{"compound": "NiCp2 adsorbed on Al-terminated Ni2Al3(10-11)", "method": "RPBE//rev-vdW-DF2", "remark": "the same calculation in rev-vdW-DF2 missed its lab check on binding energies", "harmonic free energy of adsorption at 10 Pa (200 °C) [eV]": 0.56, "harmonic free energy of adsorption at 10 Pa (300 °C) [eV]": 0.84, "harmonic free energy of adsorption at 10 Pa (400 °C) [eV]": 1.13}
{"compound": "Al(C2H5)3 on Al/Ru-terminated RuAl(110)", "method": "rev-vdW-DF2", "remark": "this method missed its lab check on binding energies", "harmonic free energy of adsorption at 10 Pa (200 °C) [eV]": -0.89, "harmonic free energy of adsorption at 10 Pa (300 °C) [eV]": -0.57, "harmonic free energy of adsorption at 10 Pa (400 °C) [eV]": -0.26}
{"compound": "Al(N(CH3)2)3 adsorbed on Al/Cu-terminated θ-CuAl2(101)", "method": "optB88-vdW//rev-vdW-DF2", "remark": "the same calculation in rev-vdW-DF2 missed its lab check on binding energies", "harmonic free energy of adsorption at 10 Pa (200 °C) [eV]": -1.01, "harmonic free energy of adsorption at 10 Pa (300 °C) [eV]": -0.71, "harmonic free energy of adsorption at 10 Pa (400 °C) [eV]": -0.42}
{"compound": "Ir(C2H4)2Cp adsorbed on Ir(100)", "method": "optB88-vdW//rev-vdW-DF2", "remark": "the same calculation in rev-vdW-DF2 missed its lab check on binding energies", "harmonic free energy of adsorption at 10 Pa (200 °C) [eV]": -0.23, "harmonic free energy of adsorption at 10 Pa (300 °C) [eV]": 0.05, "harmonic free energy of adsorption at 10 Pa (400 °C) [eV]": 0.32}
{"compound": "cyclo-CH(CH3)CH2CH2CH2CH2 adsorbed on Rh(100)", "method": "optB88-vdW//rev-vdW-DF2", "remark": "the same calculation in rev-vdW-DF2 missed its lab check on binding energies", "harmonic free energy of adsorption at 10 Pa (200 °C) [eV]": 0.30, "harmonic free energy of adsorption at 10 Pa (300 °C) [eV]": 0.55, "harmonic free energy of adsorption at 10 Pa (400 °C) [eV]": 0.80}
{"compound": "AlI adsorbed on Al/Cu-terminated η2-CuAl(001) (axes b < c < a)", "method": "RPBE//rev-vdW-DF2", "remark": "the same calculation in rev-vdW-DF2 missed its lab check on binding energies", "harmonic free energy of adsorption at 10 Pa (200 °C) [eV]": -0.36, "harmonic free energy of adsorption at 10 Pa (300 °C) [eV]": -0.11, "harmonic free energy of adsorption at 10 Pa (400 °C) [eV]": 0.13}
{"compound": "AlF adspecies on the Al termination of NiAl(100)", "method": "RPBE//rev-vdW-DF2", "remark": "the same calculation in rev-vdW-DF2 missed its lab check on binding energies", "harmonic free energy of adsorption at 10 Pa (200 °C) [eV]": -1.16, "harmonic free energy of adsorption at 10 Pa (300 °C) [eV]": -0.93, "harmonic free energy of adsorption at 10 Pa (400 °C) [eV]": -0.70}
{"compound": "Zr(N(CH3)2)3Cp adsorbed on Al-terminated D023-ZrAl3(110)", "method": "r2SCAN+rVV10//rev-vdW-DF2", "remark": "the same calculation in rev-vdW-DF2 missed its lab check on binding energies", "harmonic free energy of adsorption at 10 Pa (200 °C) [eV]": -0.07, "harmonic free energy of adsorption at 10 Pa (300 °C) [eV]": 0.28, "harmonic free energy of adsorption at 10 Pa (400 °C) [eV]": 0.63}